compound & symmetry & system & method & total magnetic moment per atom [μ_B/atom] \\
\hline
lithium hexafluoromolybdate(IV) & P312 & (0001) biaxial strain, ε = -1.5% & OFR2 & 0.2 \\
Fe3Pt5CoNi & Pm & - & r2SCAN meta-GGA & 1.4 \\
Mn2Fe3Al4 & P-3m1 & 8 GPa & r2SCAN meta-GGA & 1.4 \\
RbCrSe2 & R-3m & - & PBEsol+SOC & 0.8 \\